Calculations on the reaction H2* → 2 H* on Ru(10-15) precovered with 2.4 PhEt per nm² (1.69 nm² cell, PhEt: ethylbenzene) with harmonic transition-state theory on rev-vdW-DF2 (remark: this method missed its lab check on clean surfaces' barriers; an adsorbed state may be short-lived; it may split as it lands; getting through the layer probably has a higher barrier; no saddle, as the path falls straight to the products) yield a log10 of the forward rate constant in s⁻¹ (200 °C) of 10.0, a log10 of the forward rate constant in s⁻¹ (300 °C) of 10.1 and a log10 of the forward rate constant in s⁻¹ (400 °C) of 10.2.

With harmonic transition-state theory on rev-vdW-DF2, we obtain for the reaction Ir(hfac)(CO)2* → Ir(CO)2* + hfac* on Ir(211) precovered with 7.7 CO per nm² (1.82 nm² cell, hfac: hexafluoroacetylacetonate) (remark: this method missed its lab check on clean surfaces' barriers; it may split as it lands; only an estimate, as no saddle converged; may be too fast, as any rise to the separated fragments isn't counted) a log10 of the forward rate constant in s⁻¹ (200 °C) of 9.0, a log10 of the forward rate constant in s⁻¹ (300 °C) of 9.8 and a log10 of the forward rate constant in s⁻¹ (400 °C) of 10.3.